[DFT-PBE] Co2NiAl3 (space group P-3m1), neutral Co-on-Al antisite (next to 6 Co and 2 Ni), 36-atom cell: mean radial displacement of the defect's first coordination shell (positive outward) = 0.001 Å, largest atomic shift in the host crystal = 0.031 Å
[PBE+D3(BJ)] WNbS2Se2 (space group P-6m2), neutral S antisite on the Se site, supercell size: 24 atoms: mean radial displacement of the defect's first coordination shell (positive outward) = -0.022 Å, largest atomic shift in the host crystal = 0.022 Å
[DFT-PBE] Zn4SSeTe2 (space group Amm2), neutral Se vacancy, supercell size: 32 atoms: mean radial displacement of the defect's first coordination shell (positive outward) = -0.017 Å, largest atomic shift in the host crystal = 0.821 Å
[rev-vdW-DF2] MoWSe4 (space group Pmmn), neutral Mo antisite on the W site, supercell size: 24 atoms: mean radial displacement of the defect's first coordination shell (positive outward) = -0.002 Å, largest atomic shift in the host crystal = 0.005 Å
[DFT-r2SCAN] GeSi2C2Sn (space group P3m1), neutral Sn vacancy, supercell size: 24 atoms: mean radial displacement of the defect's first coordination shell (positive outward) = 0.118 Å, largest atomic shift in the host crystal = 0.192 Å
[DFT-PBEsol] MoHf3C4 (space group R-3m), neutral Mo antisite on the Hf site (site 1 of 2), supercell size: 32 atoms: mean radial displacement of the defect's first coordination shell (positive outward) = -0.055 Å, largest atomic shift in the host crystal = 0.193 Å
[DFT-PBEsol] tetragonal scheelite VBiO4, neutral O vacancy, supercell size: 24 atoms: mean radial displacement of the defect's first coordination shell (positive outward) = 0.834 Å, largest atomic shift in the host crystal = 0.848 Å
[DFT-PBEsol] W2MoSi6 (space group Fmmm), neutral Mo-on-Si antisite (next to 3 Mo, 5 Si and 2 W), 27-atom cell: mean radial displacement of the defect's first coordination shell (positive outward) = 0.018 Å, largest atomic shift in the host crystal = 0.042 Å
[PBE+D3(BJ)] W2Ta2S7Se (space group P3m1), neutral Se antisite on the S site (site 7 of 7), supercell size: 36 atoms: mean radial displacement of the defect's first coordination shell (positive outward) = 0.041 Å, largest atomic shift in the host crystal = 0.049 Å
[rev-vdW-DF2] MoWTe4 (space group P-6m2), neutral W-on-Te antisite (next to 3 W), 24-atom cell: mean radial displacement of the defect's first coordination shell (positive outward) = -0.292 Å, largest atomic shift in the host crystal = 0.303 Å
[DFT-r2SCAN] Ge2Si5C (space group I-4), neutral Ge antisite on the C site, supercell size: 32 atoms: mean radial displacement of the defect's first coordination shell (positive outward) = 0.342 Å, largest atomic shift in the host crystal = 0.342 Å
[DFT-PBE] AlGa2As3 (space group Pm), neutral Al vacancy (site 2 of 2), supercell size: 24 atoms: mean radial displacement of the defect's first coordination shell (positive outward) = -0.133 Å, largest atomic shift in the host crystal = 0.199 Å